First-principles data

Within r2SCAN, Ga$_4$PdIr$_3$La$_2$ [No. 115] is found to have a computed electronic band gap E$_g$ with SOC included of 0.00 eV.

CuAgGe$_2$Te$_4$ [No. 42] was studied in HSE06, where its computed electronic band gap E$_g$ with SOC included equals 0.00 eV.

Within HSE06, Fe$_4$CoBi$_5$O$_{15}$ [No. 1] is found to have a computed electronic band gap E$_g$ with SOC included of 2.96 eV.

PtRh$_2$Y$_3$ [No. 123] was studied in r2SCAN, where its computed electronic band gap E$_g$ with SOC included equals 0.00 eV.

Within r2SCAN, AlZr$_3$Hf$_3$Sb$_2$ [No. 189] is found to have a computed electronic band gap E$_g$ with SOC included of 0.00 eV.

SnIn$_2$Ba$_5$ [No. 140] was studied in r2SCAN, where its computed electronic band gap E$_g$ with SOC included equals 0.00 eV.

CuP$_{15}$ [No. 2] was studied in HSE06, where its computed electronic band gap E$_g$ with SOC included equals 1.78 eV.

TaRh$_2$Ge [No. 63] was studied in r2SCAN, where its computed electronic band gap E$_g$ with SOC included equals 0.00 eV.